Crystal  Symmetry  System  Theory  Result
PbCd₃Se₃Te  No. 25  biaxially strained by -1.5% in the (010) plane  PBEsol  lowest Γ-point phonon frequency excluding acoustic modes (imaginary reported as negative) 18.96 cm^-1; mean clamped-ion dielectric constant 7.882; directionally averaged long-wavelength refractive index 2.807
LaIrAl3  I4mm  -  PBEsol  lowest Γ-point phonon frequency excluding acoustic modes (imaginary reported as negative) 68.45 cm^-1